Simulation summary

r2SCAN meta-GGA gives Ba2Bi2O2Se3 in C2/m, No. 12 a low-frequency dielectric constant of 47.9.
DFT (PBEsol) predicts that SrCuSn2Si in I4mm, No. 107 (keeping the SrPtSn2Si lattice) (remark: without LO-TO splitting) has a top zone-centre optical mode of 313 cm⁻¹.
PET-OMat-S (machine-learned potential) predicts that Mn4Pd4Ge in I4/mmm (on the lattice of Ag4Pd4Ge) has a lowest ω_opt(Γ) (< 0 if imaginary) of 61.95 cm⁻¹.
DFT (PBEsol) predicts that RuNiAgAl2 in I4mm (+2.25% biaxial strain in the (001) plane) has a density of electronic states g(E) within roughly 0.2 eV on either side of the Fermi level of 0.426 states/eV per atom, a direction-averaged Drude plasma frequency of 4.830 eV, a ħω_p,ab of 5.045 eV, a c-axis Drude plasma frequency of 4.366 eV, a directionally averaged resistivity–mean free path product of 12.08 10⁻¹⁶ Ω m² and a ρλ perpendicular to the c-axis of 10.77 10⁻¹⁶ Ω m².